First-principles data

Compound, Case, Functional, Remark, Result
"Sb-doped Ge (Fd-3m, 6.8×10²⁰ cm⁻³, 1.56 at.% substitutional Sb)", "periodic array of neutral dopants, at the undoped r2SCAN lattice, no spin-orbit coupling, conduction band edge taken at L", r2SCAN, not checked against measurements, "band velocity relative to the undoped band's (corrected for the array's band folding, at the Fermi surface) 1; spectral weight kept by the unfolded band (at the Fermi surface) 98 %; share of the band on Sb (at the Fermi surface) 3.2 %; share of the band on the replaced atom before doping (at the Fermi surface) 1.6 %"
Si3Ge in the P-4m2 structure with 2.08% substitution of Si by As (7.5×10²⁰ cm⁻³), "ordered alloy, periodic array of neutral dopants, site beside 2 Si and 2 Ge, at the undoped r2SCAN lattice, site symmetry mm2, no spin-orbit coupling", TASK on r²SCAN geometries, "not checked against measurements; another form is close in energy, and other methods may prefer it", "band velocity relative to the undoped band's (corrected for the array's band folding, at the Fermi surface) 0.98; spectral weight kept by the unfolded band (at the Fermi surface) 90 %; share of the band on As (at the Fermi surface) 5.4 %; share of the band on the replaced atom before doping (at the Fermi surface) 1.5 %"
3C-SiC (F-43m) with Ge on 6.25% of the C sites (3.0×10²¹ cm⁻³), "periodic array of neutral dopants, at the undoped r2SCAN lattice, no spin-orbit coupling", TASK on r²SCAN geometries, not checked against measurements, "band velocity relative to the undoped band's (corrected for the array's band folding, conduction band, at the level that one electron per dopant would reach) 1; spectral weight kept by the unfolded band (conduction band, at the level that one electron per dopant would reach) 87 %; share of the band on Ge (conduction band, at the level that one electron per dopant would reach) 5.2 %; share of the band on the replaced atom before doping (conduction band, at the level that one electron per dopant would reach) 1.6 %"
In2O3 (Ia-3) with Zr on 3.12% of the In sites (9.5×10²⁰ cm⁻³), "periodic array of neutral dopants, site beside 6 O, at the undoped r2SCAN lattice, site symmetry 2, no spin-orbit coupling", LAK on r²SCAN geometries, "not checked against measurements; another form is close in energy, and other methods may prefer it", "band velocity relative to the undoped band's (corrected for the array's band folding, at the Fermi surface) 0.97; spectral weight kept by the unfolded band (at the Fermi surface) 98 %; share of the band on Zr (at the Fermi surface) 0.4 %; share of the band on the replaced atom before doping (at the Fermi surface) 1.7 %"
Si3Ge in the P-4m2 structure with 1.56% substitution of Ge by Sn (1.9×10²⁰ cm⁻³), "ordered alloy, periodic array of neutral dopants, at the undoped r2SCAN lattice, no spin-orbit coupling", TASK on r²SCAN geometries, not checked against measurements, "band velocity relative to the undoped band's (corrected for the array's band folding, conduction band, at the level that one electron per dopant would reach) 1; spectral weight kept by the unfolded band (conduction band, at the level that one electron per dopant would reach) 100 %; share of the band on Sn (conduction band, at the level that one electron per dopant would reach) 0.7 %; share of the band on the replaced atom before doping (conduction band, at the level that one electron per dopant would reach) 0.6 %"
heavily doped GaAs (F-43m) with 3.7% substitution of Ga by Ge ([Ge] = 8.1×10²⁰ cm⁻³), "periodic array of neutral dopants, at the undoped r2SCAN lattice, no spin-orbit coupling", LAK on r²SCAN geometries, not checked against measurements; its carriers are neither clearly free nor bound, "band velocity relative to the undoped band's (corrected for the array's band folding, conduction band, at the level that one electron per dopant would reach) 0.91; spectral weight kept by the unfolded band (conduction band, at the level that one electron per dopant would reach) 83 %; share of the band on Ge (conduction band, at the level that one electron per dopant would reach) 11 %; share of the band on the replaced atom before doping (conduction band, at the level that one electron per dopant would reach) 2.3 %"
"heavily boron-doped 3C-SiC (F-43m, doping concentration 1.8×10²¹ cm⁻³, 3.7% Si-site substitution)", "periodic array of neutral dopants, at the undoped r2SCAN lattice, no spin-orbit coupling", TASK on r²SCAN geometries, not checked against measurements, "band velocity relative to the undoped band's (corrected for the array's band folding, at the Fermi surface) 1; spectral weight kept by the unfolded band (at the Fermi surface) 95 %; share of the band on B (at the Fermi surface) 1.9 %; share of the band on the replaced atom before doping (at the Fermi surface) 1.0 %"
ZnO (P63mc) with La on 6.25% of the Zn sites (2.6×10²¹ cm⁻³), "periodic array of neutral dopants, at the undoped r2SCAN lattice, no spin-orbit coupling", HSE06 on r²SCAN geometries, not checked against measurements, "band velocity relative to the undoped band's (corrected for the array's band folding, at the Fermi surface) 1.03; spectral weight kept by the unfolded band (at the Fermi surface) 86 %; share of the band on La (at the Fermi surface) 4.0 %; share of the band on the replaced atom before doping (at the Fermi surface) 2.7 %"
P42/mnm phase of SnO2 in which silicon substitutes for 2.08% of the tin atoms (5.7×10²⁰ dopants per cm³), "periodic array of neutral dopants, at the undoped r2SCAN lattice, no spin-orbit coupling", r2SCAN, not checked against measurements, "band velocity relative to the undoped band's (corrected for the array's band folding, conduction band, at the level that one electron per dopant would reach) 1; spectral weight kept by the unfolded band (conduction band, at the level that one electron per dopant would reach) 99 %; share of the band on Si (conduction band, at the level that one electron per dopant would reach) 0.5 %; share of the band on the replaced atom before doping (conduction band, at the level that one electron per dopant would reach) 1.1 %"
bismuth-doped Si3Ge (P-4m2) with [Bi_Ge] = 1.5×10²¹ cm⁻³ (12.5% of that sublattice), "ordered alloy, periodic array of neutral dopants, at the undoped r2SCAN lattice, no spin-orbit coupling", HSE06 on r²SCAN geometries, not checked against measurements, "band velocity relative to the undoped band's (corrected for the array's band folding, at the Fermi surface) 1.06; spectral weight kept by the unfolded band (at the Fermi surface) 91 %; share of the band on Bi (at the Fermi surface) 10 %; share of the band on the replaced atom before doping (at the Fermi surface) 4.4 %"
"heavily phosphorus-doped 3C-SiC (F-43m, doping concentration 1.8×10²¹ cm⁻³, 3.7% Si-site substitution)", "periodic array of neutral dopants, at the undoped r2SCAN lattice, no spin-orbit coupling", LAK on r²SCAN geometries, not checked against measurements, "band velocity relative to the undoped band's (corrected for the array's band folding, at the Fermi surface) 0.99; spectral weight kept by the unfolded band (at the Fermi surface) 98 %; share of the band on P (at the Fermi surface) 6.5 %; share of the band on the replaced atom before doping (at the Fermi surface) 2.6 %"
Si3Ge (P-4m2) with In on 12.5% of the Ge sites (1.5×10²¹ cm⁻³), "ordered alloy, periodic array of neutral dopants, at the undoped r2SCAN lattice, no spin-orbit coupling", LAK on r²SCAN geometries, "not checked against measurements; the mass is rough, as the band is strongly mixed", "band velocity relative to the undoped band's (corrected for the array's band folding, at the Fermi surface) 0.98"
heavily doped InP (F-43m) with 3.7% substitution of In by Cd ([Cd] = 7.3×10²⁰ cm⁻³), "periodic array of neutral dopants, at the undoped r2SCAN+rVV10 lattice, no spin-orbit coupling", TASK on r²SCAN geometries, not checked against measurements, "band velocity relative to the undoped band's (corrected for the array's band folding, at the Fermi surface) 0.98; spectral weight kept by the unfolded band (at the Fermi surface) 92 %; share of the band on Cd (at the Fermi surface) 3.6 %; share of the band on the replaced atom before doping (at the Fermi surface) 0.9 %"
heavily doped SiGe (F-43m) with 3.12% substitution of Si by Sn ([Sn] = 7.3×10²⁰ cm⁻³), "ordered alloy, periodic array of neutral dopants, at the undoped r2SCAN lattice, no spin-orbit coupling", TASK on r²SCAN geometries, not checked against measurements, "band velocity relative to the undoped band's (corrected for the array's band folding, conduction band, at the level that one electron per dopant would reach) 1; spectral weight kept by the unfolded band (conduction band, at the level that one electron per dopant would reach) 96 %; share of the band on Sn (conduction band, at the level that one electron per dopant would reach) 1.6 %; share of the band on the replaced atom before doping (conduction band, at the level that one electron per dopant would reach) 1.5 %"
"C-doped Ge (Fd-3m, 8.1×10²⁰ cm⁻³, 1.85 at.% substitutional C)", "periodic array of neutral dopants, at the undoped r2SCAN lattice, no spin-orbit coupling, conduction band edge taken at L", r2SCAN, not checked against measurements; the doped cell is a semimetal, "band velocity relative to the undoped band's (corrected for the array's band folding, conduction band, at the level that one electron per dopant would reach) 0.90; spectral weight kept by the unfolded band (conduction band, at the level that one electron per dopant would reach) 79 %; share of the band on C (conduction band, at the level that one electron per dopant would reach) 4.7 %; share of the band on the replaced atom before doping (conduction band, at the level that one electron per dopant would reach) 1.9 %"
Ia-3 phase of In2O3 in which zirconium substitutes for 6.25% of the indium atoms (1.9×10²¹ dopants per cm³), "periodic array of neutral dopants, site beside 6 O, at the undoped r2SCAN lattice, site symmetry 2, no spin-orbit coupling", LAK on r²SCAN geometries, "not checked against measurements; another form is close in energy, and other methods may prefer it", "band velocity relative to the undoped band's (corrected for the array's band folding, at the Fermi surface) 0.95; spectral weight kept by the unfolded band (at the Fermi surface) 93 %; share of the band on Zr (at the Fermi surface) 2.4 %; share of the band on the replaced atom before doping (at the Fermi surface) 3.4 %"
"Sc-doped In2O3 (Ia-3, 9.5×10²⁰ cm⁻³, 3.12% of In sites substituted)", "periodic array of neutral dopants, site beside 6 O, at the undoped r2SCAN lattice, site symmetry 2, no spin-orbit coupling", HSE06 on r²SCAN geometries, "not checked against measurements; another form is close in energy, and other methods may prefer it", "band velocity relative to the undoped band's (corrected for the array's band folding, conduction band, at the level that one electron per dopant would reach) 0.98; spectral weight kept by the unfolded band (conduction band, at the level that one electron per dopant would reach) 98 %; share of the band on Sc (conduction band, at the level that one electron per dopant would reach) 0.4 %; share of the band on the replaced atom before doping (conduction band, at the level that one electron per dopant would reach) 1.6 %"
"GaN:Ge (P6_3mc, N_Ge = 9.2×10²⁰ cm⁻³, substitutional on 2.08% of the N sublattice)", "periodic array of neutral dopants, at the undoped r2SCAN lattice, no spin-orbit coupling", TASK on r²SCAN geometries, not checked against measurements, "band velocity relative to the undoped band's (corrected for the array's band folding, valence band, at the level that one hole per dopant would reach) 0.92; spectral weight kept by the unfolded band (valence band, at the level that one hole per dopant would reach) 75 %; share of the band on Ge (valence band, at the level that one hole per dopant would reach) 0.7 %; share of the band on the replaced atom before doping (valence band, at the level that one hole per dopant would reach) 1.6 %"
GaN (P63mc) with O on 1.39% of the N sites (6.1×10²⁰ cm⁻³), "periodic array of neutral dopants, at the undoped r2SCAN lattice, no spin-orbit coupling", r2SCAN, not checked against measurements, "band velocity relative to the undoped band's (corrected for the array's band folding, at the Fermi surface) 0.98; spectral weight kept by the unfolded band (at the Fermi surface) 92 %; share of the band on O (at the Fermi surface) 2.1 %; share of the band on the replaced atom before doping (at the Fermi surface) 0.9 %"
3C-SiC (F-43m) with Sb on 1.56% of the Si sites (7.6×10²⁰ cm⁻³), "periodic array of neutral dopants, at the undoped r2SCAN lattice, no spin-orbit coupling", TASK on r²SCAN geometries, not checked against measurements, "band velocity relative to the undoped band's (corrected for the array's band folding, at the Fermi surface) 1; spectral weight kept by the unfolded band (at the Fermi surface) 99 %; share of the band on Sb (at the Fermi surface) 4.7 %; share of the band on the replaced atom before doping (at the Fermi surface) 1.1 %"
"GaN:Zn (P6_3mc, N_Zn = 6.1×10²⁰ cm⁻³, substitutional on 1.39% of the Ga sublattice)", "periodic array of neutral dopants, at the undoped r2SCAN lattice, no spin-orbit coupling", LAK on r²SCAN geometries, "not checked against measurements; the mass is rough, as the band is strongly mixed", "band velocity relative to the undoped band's (corrected for the array's band folding, at the Fermi surface) 0.85"
heavily doped SiGe (F-43m) with 3.7% substitution of Si by Bi ([Bi] = 8.7×10²⁰ cm⁻³), "ordered alloy, periodic array of neutral dopants, at the undoped r2SCAN lattice, no spin-orbit coupling", TASK on r²SCAN geometries, not checked against measurements, "band velocity relative to the undoped band's (corrected for the array's band folding, at the Fermi surface) 0.95; spectral weight kept by the unfolded band (at the Fermi surface) 93 %; share of the band on Bi (at the Fermi surface) 4.9 %; share of the band on the replaced atom before doping (at the Fermi surface) 1.7 %"
R3m-structured InGaZnO4 with 7.7×10²⁰ Be atoms per cubic centimeter in place of 6.25% of its Zn atoms, "crystal with Ga and Zn in separate layers, periodic array of neutral dopants, at the undoped r2SCAN lattice, no spin-orbit coupling", LAK on r²SCAN geometries, not checked against measurements, "band velocity relative to the undoped band's (corrected for the array's band folding, conduction band, at the level that one electron per dopant would reach) 0.99; spectral weight kept by the unfolded band (conduction band, at the level that one electron per dopant would reach) 99 %; share of the band on Be (conduction band, at the level that one electron per dopant would reach) 0.2 %; share of the band on the replaced atom before doping (conduction band, at the level that one electron per dopant would reach) 0.5 %"
F-43m phase of InAs with Te-for-As substitution at 6.25% of the As positions (doping level 1.1×10²¹ cm⁻³), "periodic array of neutral dopants, at the undoped r2SCAN+rVV10 lattice, no spin-orbit coupling", HSE06 on r²SCAN geometries, not checked against measurements, "band velocity relative to the undoped band's (corrected for the array's band folding, at the Fermi surface) 1; spectral weight kept by the unfolded band (at the Fermi surface) 98 %; share of the band on Te (at the Fermi surface) 2.8 %; share of the band on the replaced atom before doping (at the Fermi surface) 3.0 %"